Simulation summary

According to TASK, LiMgAuSe₂ [Pccm, orthorhombic] has a reciprocal of the direction-averaged inverse hole effective mass of 0.825 m0.
At the TASK level, RaMg₂SeS₂ [Immm, orthorhombic] shows a reciprocal of the direction-averaged inverse hole effective mass of 0.538 m0.
At the r2SCAN level, Tl2GeCl5Br [I4mm] shows a reciprocal of the direction-averaged inverse hole effective mass of 1.208 m0 and a highest Γ-point phonon frequency of the simulation cell of 304.0 cm⁻¹.
At the r2SCAN level, AcTlSe₂ [R3̄m, rhombohedral] shows a reciprocal of the direction-averaged inverse hole effective mass of 0.352 m0.